DFT results

With PBEsol, we obtain for trigonal TaNbCN [P3m1, trigonal] (remark: without LO-TO splitting) a highest-frequency Γ mode without LO–TO splitting of 688 1/cm.
With PBEsol+D3, we obtain for a neutral In interstitial in InAl5As6 [R3] (24-atom cell, from the pure elements) (remark: doubtful: it includes the strain energy of another functional's geometry) an energy of formation of 3.15 eV.
Calculations on tetragonal Ti-Pt compound TiPt$_7$ [I4/mmm, tetragonal] with r²SCAN+SOC yield a DOS near E$_F$ (about ±0.2 eV) of 0.821 states/eV per atom.
Calculations on the tetragonal Ag-Cu compound Ag$_2$Cu$_3$ (101) surface [P4/nmm, tetragonal] (11.3 Å thick film) with PBEsol yield a work function φ of 4.41 eV.
Calculations on hexagonal Mg-Rh compound Mg$_2$Rh [P$\bar{6}$2m, hexagonal] with PBEsol yield a DOS near E$_F$ (about ±0.2 eV) of 0.354 states/eV per atom, a polycrystalline shear modulus in the Voigt-Reuss-Hill approximation of 36.61 GPa, a VRH-averaged elastic modulus E of 96.19 GPa, an elastic stiffness coefficient c$_{11}$ of 149.5 GPa, an elastic stiffness coefficient c$_{12}$ of 69.23 GPa and an elastic stiffness coefficient c$_{13}$ of 56.84 GPa.
With HSE06, we obtain for the (100) surface of wurtzite-derived Mg2SbN3 [Cmc21] (5.1 Å film) a calculated VBM–CBM gap of 2.43 eV.
With r2SCAN, we obtain for a thin film exposing the (100) face of Fe-Ni compound Fe$_7$Ni$_3$ (≈13-Å-thick layer, film plane {110} in the underlying cubic frame, outermost Fe exchanged for Co) a DOS near E$_F$ (about ±0.2 eV) of 0.778 states/eV per atom, a spin polarisation near the Fermi level of -65.04 % and a maximum local spin moment of 2.947 μ_B.
Calculations on a neutral Ir vacancy defect (VIr) in trigonal Zr-Ir-Rh-Al compound Zr$_3$Ir$_2$RhAl$_3$ [P31m, trigonal] (27-atom simulation cell) with r2SCAN yield a DOS near E$_F$ (about ±0.4 eV) of 0.574 states/eV per atom.
With r2SCAN, we obtain for Ga replacing Ti (GaTi) in ilmenite nickel titanium trioxide [R$\bar{3}$, rhombohedral] (site fraction 1/8) (remark: not the ground state) an energy of substitution of 5.41 eV.
With vdW-DF, we obtain for the tetragonal Sc-Pt-Sn compound Sc$_2$PtSn (110) surface [P4/mmm, tetragonal] (9.3 Å thick film) a work function φ of 3.35 eV.
With HSE12s+SOC, we obtain for the tetragonal Y-Sc-Ru-Ag compound YScRuAg (110) surface [P4mm, tetragonal] (11.7 Å thick film) a calculated VBM–CBM gap of 0.00 eV.
Calculations on vanadium replacing W (next to 2 S and 4 Se) in monoclinic TaW$_3$S$_5$Se$_3$ [Pm, monoclinic] (site fraction 1/6) with rVV10 yield an energy of substitution of -0.33 eV.
Calculations on Cr replacing Ga (CrGa) in α-silver gallate [R$\bar{3}$m, rhombohedral] (doped with 25% chromium) with AM05 yield a total spin moment per cell of 3 μ_B and a maximum local spin moment of 2.723 μ_B.
Calculations on Cs substituting for K in K2HfTaO6 [Fm-3m] (1 in 8) with r2SCAN yield a cell parameter a of 8.169 Å, a ⟨d$_{NN}$⟩ (dopant site, 12-fold coordination) of 2.948 Å and a ΔV/V (per-atom volumes) of 1.051 %.
With r²SCAN+rVV10, we obtain for the (100) surface plane of orthorhombic ZrCoSi (zirconium cobalt silicide) [Pnma, orthorhombic] (6.4 Å thick film) an E$_{surf}$ of 2.61 J/m².
Calculations on a neutral In-on-Ta antisite defect (InTa) in monoclinic BaInTaO$_5$ (barium indium tantalum oxide) [C2/c, monoclinic] (pure-element reservoirs, 32-atom supercell) with PBEsol yield an energy of formation of 9.34 eV.
With HSE06, we obtain for the hexagonal Ru-Ni compound Ru$_3$Ni (11$\bar{2}$0) surface [P$\bar{6}$m2, hexagonal] (4.0 Å thick film) a work function φ of 4.37 eV.
With SevenNet-l3i5 (machine-learned potential), we obtain for orthorhombic La$_2$Y$_2$BiSb (lanthanum yttrium bismuth antimonide) [Imma, orthorhombic] a bulk elastic modulus of 56 GPa.
With PBEsol, we obtain for Sr2TaO4 [I4/mmm] a DOS near E$_F$ (about ±0.2 eV) of 0.347 states/eV per atom, a polycrystalline shear modulus in the Voigt-Reuss-Hill approximation of 65.70 GPa, a VRH-averaged elastic modulus E of 171.2 GPa, an elastic stiffness coefficient c$_{11}$ of 305.7 GPa, an elastic stiffness coefficient c$_{12}$ of 54.10 GPa and an elastic stiffness coefficient c$_{13}$ of 82.51 GPa.
With PET-MAD-S 1.6+D3(BJ) (machine-learned potential), we obtain for monoclinic Sn$_5$S$_8$Se$_2$ [C2/m, monoclinic] a bulk elastic modulus of 38 GPa.
Calculations on Al replacing Mn (AlMn) in monoclinic RaMn$_2$O$_3$ (radium manganese oxide) [C2/m, monoclinic] (site fraction 1/12) with r2SCAN yield a cell parameter a of 5.680 Å, a b of 10.87 Å, a lattice parameter c of 3.709 Å, a ⟨d$_{NN}$⟩ (dopant site, 5-fold coordination) of 1.905 Å and a ΔV/V (per-atom volumes) of -0.257 %.
With r2SCAN, we obtain for a thin film exposing the (100) face of In$_2$Te (indium telluride) (around 9 angstroms thick, outermost indium swapped out for thallium) a calculated VBM–CBM gap of 0.00 eV.
Calculations on a neutral Ta-on-Te antisite (site 2 of 3) in TaW3S5Te3 [Pm] (24-atom cell, from the pure elements) with LDA (remark: doubtful: it includes the strain energy of another functional's geometry) yield an energy of formation of 3.12 eV.
Calculations on Cd replacing Na (CdNa) (site 2 of 2) in rhombohedral Na$_2$LiScCl$_6$ (sodium lithium scandium chloride) [R3, rhombohedral] (site fraction 1/6) with HSE06 yield a calculated max. energy gap near E$_F$ of 3.601 eV, a calculated highest occupied to lowest unoccupied eigenvalue gap of 1.041 eV, a total spin moment per cell of 1 μ_B and a maximum local spin moment of 0.445 μ_B.
With r2SCAN, we obtain for the (11$\bar{2}$0) surface plane of hexagonal IrB$_3$ (iridium boride) [P6$_3$/mmc, hexagonal] (4.4 Å thick film) a mean NN distance of 1.789 Å, a z$_{max}$ − z$_{min}$ of the slab's atomic positions of 2.746 Å and a minimum atomic pair distance r$_{min}$ of 1.614 Å.
With Stillinger-Weber (force field), we obtain for tetragonal Cd$_5$SeTe$_4$ [I$\bar{4}$m2, tetragonal] a bulk elastic modulus of 45 GPa.
Calculations on orthorhombic W-Co-Pt compound WCo$_5$Pt$_6$ [Cmmm, orthorhombic] with PBEsol+DMFT yield a calculated VBM–CBM gap of 0.00 eV.
With optB86b-vdW, we obtain for a neutral Al-on-Sc antisite defect (AlSc) (site 2 of 2) in monoclinic YSc$_3$Al$_2$N$_6$ (yttrium scandium aluminum nitride) [C2/m, monoclinic] (36-atom simulation cell) a calculated max. energy gap near E$_F$ of 0.508 eV and a calculated highest occupied to lowest unoccupied eigenvalue gap of 0.508 eV.
Calculations on Pb replacing Al (PbAl) (site 3 of 7) in rhombohedral Al$_7$As$_2$Sb$_5$ [R3m, rhombohedral] (site fraction 1/21) with r2SCAN (remark: doubtful) yield a total spin moment per cell of 0.333 μ_B and a maximum local spin moment of 0.049 μ_B.
Calculations on Pb replacing Ge (PbGe) in trigonal Sc$_3$CoIn$_3$Ge$_2$ (scandium cobalt indium germanide) [P31m, trigonal] (site fraction 1/6) with LDA yield a DOS near E$_F$ (about ±0.4 eV) of 0.490 states/eV per atom.
Calculations on the (001) surface plane of orthorhombic Cs$_2$MnSnTe$_4$ (cesium manganese tin telluride) [Fddd, orthorhombic] (6.3 Å thick film) with HISS yield a calculated VBM–CBM gap of 2.20 eV.
With PBEsol, we obtain for the (11-20) surface of Hf2Ni3CuAl2 [P3m1] (8.2 Å film) a work function φ of 4.40 eV.